First-principles data

With GGA-PBEsol, we obtain for Ce:ZrO<sub>2</sub> (monoclinic P21/c, 12.5% cation substitution, adjacent cation planes ⊥ polar-phase a axis filled in sequence) (σ = 0, Zr<sub>28</sub>Ce<sub>4</sub>O<sub>64</sub> supercell) a mean static permittivity (at fixed strain) of 22.3, a lowest principal static permittivity (at fixed strain) of 18.6, a middle principal static permittivity (at fixed strain) of 23.0 and a highest principal static permittivity (at fixed strain) of 25.2.
With r²SCAN, we obtain for C on B's site at the perfect screw dislocation in BN (F-43m) (Burgers vector 1/2⟨110⟩, line along ⟨110⟩, lowest core structure found, one defect per 10.2 Å of line) a distance from C to its nearest atom (at the core, charge -1) of 1.38 Å, a Löwdin charge of C (at the core, charge -1) of 0.22 e, a distance of its best site from the core's centre (charge -1) of 0.7 Å and an excess Voronoi volume of its best site in the clean core (charge -1) of 11.2 %.
Calculations on a Cp adlayer on aluminum-terminated NiAl(100) (A = 1.0 nm²) with RPBE//rev-vdW-DF2 (remark: not checked against measurements) yield a mean formation energy per adsorbate (1.0 per nm², against CH4(g) and H2(g)) of 5.27 eV, a mean formation energy per adsorbate (2.0 per nm², against CH4(g) and H2(g)) of 5.42 eV, a mean formation energy per adsorbate (3.0 per nm², against CH4(g) and H2(g)) of 5.54 eV and a mean formation energy per adsorbate (4.0 per nm², against CH4(g) and H2(g)) of 6.21 eV.
With LAK with a full core hole on r²SCAN geometries, we obtain for an O atom (neighbours Zn at 1.89 Å (which has 4 O), In at 2.12 Å (6 O), In at 2.13 Å (6 O)) in amorphous In-Ga-Zn oxide (In:Ga:Zn = 1:1:2) (defect-free, quenched sample 8, 1 eV broadening, energy scale calibrated to ZnO's measured peak) (remark: such values missed their lab check; a learned potential made the glass) an onset of the O K-edge absorption (where the cross-section reaches 0.25 Mb) of 530.99 eV, a centroid of the O K-edge absorption (over 528 to 548 eV) of 538.54 eV, a peak energy of the O K-edge absorption (1st of 4 peaks) of 532.4 eV, a peak energy of the O K-edge absorption (2nd of 4 peaks) of 534.7 eV, a peak energy of the O K-edge absorption (3rd of 4 peaks) of 537.1 eV and a peak energy of the O K-edge absorption (4th of 4 peaks) of 544.2 eV.
Calculations on HCOOH adsorbed on Pt(111) with detailed balance with unit sticking on rev-vdW-DF2 (remark: this method missed its lab check on binding energies) yield a log10 of the desorption rate constant in s⁻¹ (200 °C) of 10.2, a log10 of the desorption rate constant in s⁻¹ (300 °C) of 11.2 and a log10 of the desorption rate constant in s⁻¹ (400 °C) of 11.9.
With r²SCAN+rVV10, we obtain for an isolated H adatom on the bare TaC(100) surface a distance to the nearest Ta atom (at the easiest hop's saddle) of 2.12 Å, a height above the clean surface's outermost atom (at the easiest hop's saddle) of 1.39 Å, a Bader charge (at the easiest hop's saddle) of -0.44 e and a magnitude of its Hirshfeld spin moment (at the easiest hop's saddle) of 0.00 μB.
With r²SCAN+rVV10, we obtain for a lone Nb adatom on stepped Pd(111) at the B step (triangular microfacet) (remark: this method missed its lab check on barriers; the adatom is metastable, as it's lower once it enters or rearranges the surface; the slab's magnetism may be an artefact) a hopping barrier on the upper terrace of 0.034 eV, a hopping barrier along the step's foot of 0.423 eV, a barrier for descending the step by a hop, from its upper edge of 1.392 eV, a Ehrlich-Schwoebel barrier by a hop (descent saddle less terrace saddle) of 1.358 eV, a barrier for descending the step by exchange, from its upper edge of 0.123 eV and a Ehrlich-Schwoebel barrier by exchange (descent saddle less terrace saddle) of 0.089 eV.
Calculations on near-interface Si dangling bond (back bonds: 2 Si, 1 O) in Al<sub>2</sub>O<sub>3</sub> on Si(001) (0.6 Å into the Si from interface 2, the lower (001) face of Si against Al2O3, total charge 0, reaction: Si• + HF → Si-F + H) with r²SCAN (remark: one path at one site in one model; the released atom ends up bonded, not free; an end point may not be fully relaxed; not checked against measurements) yield an energy of the final state relative to the neutral dangling bond alone and HF in the gas of -1.05 eV.
With HSE, we obtain for the La-Li pair (La<sub>Hf</sub>–Li<sub>i</sub>) in monoclinic HfO<sub>2</sub> (No. 14) (charge +1, spin 1/2, about C1 symmetry, nucleus: O with 1 O at 2.13 Å and 4 Hf at 2.18 to 2.73 Å, with the most spin) a net p spin on the atom (in its PAW sphere) of 0.501 electrons.
Calculations on substitutional Ru on the Se site in freestanding 2H-MoSe<sub>2</sub> monolayer with HSE (remark: a charge is only barely stable; such values missed their lab check) yield a transition level above valence band (0/-1) of 1.83 eV, a transition level below conduction band (0/-1) of 0.14 eV and a transition level relative to the vacuum level (0/-1) of -3.89 eV.
Calculations on non-crystalline Ru<sub>48</sub>Si<sub>12</sub>N<sub>40</sub> (quenched from the melt) with GGA-PBEsol (remark: some light atoms bonded to each other; not fully relaxed; a learned potential made the glass) yield a density of 7.87 g/cm³.
With binary-encounter-Bethe (BEB) theory on G0W0 levels//ωB97X-D3(BJ), we obtain for gaseous ScCp2 (name: bis(cyclopentadienyl)scandium) (remark: not checked against measurements) a peak total electron-impact ionization cross section of 29.4 Å² and an electron energy at the peak of the ionization cross section of 70 eV.
With CCSD(T)//ωB97X-D3(BJ), we obtain for the gas-phase protolysis TaH3Cl2 + H2 → TaH4Cl + HCl (remark: the same calculation in ωB97M-V missed its lab check on transition metals' reaction enthalpies) a reaction enthalpy at 298 K of 204.3 kJ/mol.
Calculations on As hopping between interstitial positions in cubic Sc<sub>2</sub>O<sub>3</sub> (path: the lowest for long-range travel, charge -1) with GGA-PBEsol (remark: not checked against measurements) yield a migration barrier of 1.14 eV, a migration volume (positive if pressure raises the barrier) of 3.8 Å³, a slope of the migration barrier with tensile biaxial strain in the (001) plane (minimum over orientations) of -199 meV/%, a slope of the migration barrier with tensile biaxial strain in the (001) plane (maximum over orientations) of 42 meV/%, a slope of the migration barrier with tensile strain under uniaxial stress along [110] (minimum over orientations) of -108 meV/% and a slope of the migration barrier with tensile strain under uniaxial stress along [110] (maximum over orientations) of 52 meV/%.
Calculations on an isolated slab with 8 metal-atom layers built from bulk P21/c Hf<sub>0.5</sub>Zr<sub>0.5</sub>O<sub>2</sub> in the (011) orientation (interleaved Hf and Zr planes, top and bottom surfaces each with 3 NH<sub>3</sub> adsorbed per 38 Å² cell) with one-shot HSE06 on r²SCAN+rVV10 orbitals and geometries (remark: not checked against measurements) yield a surface energy (mean of both faces, relative to the crystal and free NH3 at 0 K) of 0.41 J/m², an energy relative to the bulk monoclinic (P21/c) phase and free NH3 at 0 K of 121.1 meV per cation and an energy change from the bare film (per NH3 taken up, negative if favorable) of -0.887 eV.
With RPBE on r²SCAN+rVV10 geometries, we obtain for a ferroelectric o-phase (Pca21) Hf<sub>0.5</sub>Zr<sub>0.5</sub>O<sub>2</sub> (001) layer between two grounded O-terminated IrO<sub>2</sub> (100) contacts (8 cation planes thick, ordered alloy, rutile IrO2 strained to fit the film, abrupt single-domain model, polarization counted from cubic fluorite, with 1/2 O removed and 1/2 F added for each outermost cation at its top interface) (remark: not checked against measurements; an electrode reconstructed) a difference between the polarities in the two interfaces' mean electron barrier (polarized up minus down) of 0.56 eV and an energy difference between the polarities (polarized up minus down) of 0.23 J/m².
Calculations on Bi diffusion by exchange with a vacancy in cubic ScAl (No. 221) (initial configuration Bi on Sc site plus V(Sc), ground-state pair has Bi shifted to the Al site) with PBEsol on r²SCAN geometries (remark: not checked against measurements; may not be converged with the cell's size; the host rearranges differently round the pair and the lone vacancy) yield a solute-vacancy binding energy (positive if they attract) of 0.63 eV.
Calculations on Li on free-standing pristine 1L 1H-WSe<sub>2</sub> under +2% biaxial strain (tensile) with HSE06+rVV10 on r²SCAN+rVV10 geometries (remark: the same calculation in r2SCAN+rVV10 missed its lab check) yield a binding energy (at its deepest site, against the free atom, positive if bound) of 1.51 eV and an energy relative to the free atom (at the transition state for passing through) of 0.99 eV.
Calculations on the reaction Ir(MeCp)(cod)* → Ir(MeCp)* + cod* on Ir(111) precovered with 0.6 (MeCp) per nm² (1.61 nm² cell, cod: 1,5-cyclooctadiene) with r²SCAN+rVV10//rev-vdW-DF2 (remark: the same calculation in rev-vdW-DF2 missed its lab check on clean surfaces' barriers; DFT didn't follow the whole path; it binds differently on the clean surface; the clean surface's value is doubtful) yield an energy of the transition state less that on the clean surface, both relative to the gas of 0.36 eV.
With ωB97M-V//ωB97X-D3(BJ), we obtain for the gas-phase dissociation MgCp(tBu) → MgCp + tBu (remark: not checked against measurements) a bond dissociation energy at 0 K of 2.19 eV.
Calculations on solid Pb(C13H22NS2)2 (C13H22NS2 has SMILES S=C([S-])N(C1CCCCC1)C1CCCCC1) (crystalline molecular solid, P21/c symmetry, primitive-cell Z = 4) with r²SCAN+rVV10//rev-vdW-DF2 (remark: the same calculation in rev-vdW-DF2 missed its lab check on differences between like compounds) yield a static sublimation energy (no vibrations) of 221.7 kJ/mol and a sublimation enthalpy at 298 K (estimated as the static energy minus 2RT) of 216.8 kJ/mol.
With r²SCAN, we obtain for substitutional Se on the Si site at the 90° Shockley partial dislocation in cubic Si (No. 227) (Burgers vector 1/6⟨112⟩, line along ⟨110⟩, glide plane (111), core structure: glide set, with the double-period reconstruction, one defect per 15.4 Å of line) (remark: not checked against measurements) a transition level above the bulk valence band (+1/0, at the core) of 0.21 eV, a transition level above the bulk valence band (+2/+1, in the bulk) of 0.23 eV and a transition level above the bulk valence band (+1/0, in the bulk) of 0.58 eV.
With r²SCAN+rVV10, we obtain for the band of the umbrella of CH3 bonded to Si (3 modes per cell) at the reacting site before the step O-SiMe3* + AlMe3 → O-AlMe2* + SiMe4 (earlier: SiMe3(NMe2) binds at O-H and loses NMe2 as HNMe2) on hydroxyl-terminated α-Al<sub>2</sub>O<sub>3</sub>(0001) (15.3 μ-OH/nm²) (simulation cell of 1.4 nm²) (remark: such values missed their lab check in r2SCAN+rVV10) a harmonic wavenumber of the band's lowest mode of 1237 cm-1, a harmonic wavenumber of the band's highest mode of 1257 cm-1, a harmonic wavenumber (as seen by a field normal to the surface) of 1255 cm-1 and a harmonic wavenumber (as seen by a field parallel to the surface) of 1242 cm-1.
Calculations on gaseous V(NMe2)2 (name: bis(dimethylamido)vanadium) with CCSD(T)//ωB97X-D3(BJ) (remark: not checked against measurements; spin-contaminated) yield a vertical ionization energy of 6.47 eV.
Calculations on an O atom (bonded to 2 In and 1 Ga at 1.90 to 2.17 Å) in amorphous In-Ga-Zn oxide (In:Ga:Zn = 1:2:1) (defect-free, quenched sample 7) with r²SCAN (remark: such values missed their lab check; a learned potential made the glass) yield a quadrupole coupling C_Q of ¹⁷O of 4.98 MHz and a field-gradient asymmetry η of 0.47.
Calculations on wz-GaN:Zn,Mo with 37.5% Zn and 12.5% Mo as percentages of all cation sites (no applied stress, one quasirandom Ga<sub>24</sub>Zn<sub>18</sub>Mo<sub>6</sub>N<sub>48</sub> supercell, single-domain homogeneous reversal by way of the h-BN-type structure) with r²SCAN+rVV10 (remark: not checked against measurements; a structure wasn't relaxed in its final electronic state; a structure has almost no gap, so the k-mesh may be too coarse; an electronic state is unsure) yield an energy of the reversed state relative to the start, with the dopants left in place of 12.0 meV per formula unit.
With HSE, we obtain for the H interstitial in diamond-cubic Ge (at the measured lattice, charge 0, spin 1/2, about D3d symmetry, nucleus: Ge with 4 Ge at 2.45 Å, 9.24 Å from the atom with the most spin, mean of 6 alike) (remark: this charge is never the stable one; probably depends on the cell's size; the isotropic part lacks core polarization) an isotropic ⁷³Ge hyperfine coupling a of -3.20 MHz and an axial ⁷³Ge hyperfine coupling b (A∥ = a + 2b) of -0.02 MHz.
Calculations on V_Nb on the Nb–Si-terminated C40 NbSi<sub>2</sub>(11-20) surface (unreconstructed, termination with the lowest surface energy) with r²SCAN (remark: not checked against measurements; this ideal face wouldn't be stable in equilibrium) yield an effective formation energy (against the bulk, stoichiometric crystal at 300 °C) of 0.32 eV.
With r²SCAN+rVV10 + harmonic transition-state theory on rescaled r²SCAN geometries and vibrations, we obtain for B hopping between interstitial positions in trigonal Ta<sub>2</sub>C (No. 164) (along [001], the slowest diffusion direction) (remark: not checked against measurements; one saddle of the network is mostly a move of host atoms, with an assumed prefactor; a lower path may have been missed) a log10 of the diffusivity in m²/s (100 °C) of -57.9, a log10 of the diffusivity in m²/s (400 °C) of -34.9, a log10 of the diffusivity in m²/s (800 °C) of -24.3, an activation energy of diffusion (Arrhenius slope at 400 °C) of 3.82 eV and a log10 of the diffusion prefactor D0 in m²/s (400 °C) of -6.3.
Calculations on the reaction 8/3 CoAl(s) + Co(tmeda)Cl2(g) → 2/3 AlCl3(s) + 2 AlN(s) + 11/3 Co(s) + 2 C(s) + 4 CH4(g) (tmeda: tetramethylethylenediamine) with r²SCAN+rVV10//rev-vdW-DF2 (remark: this method missed its lab check, putting depositions too far uphill) yield an electronic reaction energy of -7.57 eV, a reaction free energy with each gas at 1 bar (200 °C) of -9.66 eV, a reaction free energy with each gas at 1 bar (300 °C) of -10.01 eV and a reaction free energy with each gas at 1 bar (400 °C) of -10.35 eV.
With r²SCAN, we obtain for zinc blende Al0.67Sc0.33N with C on 2.08% of the anion sites and O on 2.08% of the anion sites (fully relaxed, single Al<sub>32</sub>Sc<sub>16</sub>CN<sub>46</sub>O SQS) (remark: not checked against measurements) an energy relative to the wurtzite phase of 109.8 meV per formula unit.
Calculations on a Zn atom (with a share of the trapped electrons; neighbours O at 2.04, 2.07 and 2.11 Å; nearest metal Zn at 2.67 Å; 1.57 Å from the defect) at an O vacancy with one H 3.4 Å away (charge -1; as H on metal; the missing O was bonded to 1 Ga and 2 Zn; the metals nearest to the vacant site are Zn at 1.6 Å, Zn at 1.7 Å, Zn at 2.1 Å, Zn at 2.2 Å and Zn at 3.3 Å) in a-InGaZnO (In:Ga:Zn = 1:1:4) with r²SCAN (remark: not checked against measurements; a learned potential made the glass; it may ionize in a larger cell; metals trap two of the electrons, and in HSE06 such forms are almost never as stable as charge +1; includes a lasting rearrangement of the glass; without the cell's charged background, about 0.2 eV higher per unit of positive charge; with the core hole its sign may differ) yield an initial-state Zn 1s binding-energy shift (relative to its element's mean in the defect-free film) of 0.64 eV and an initial-state Zn 1s binding-energy shift (relative to the same atom without the defect) of 0.82 eV.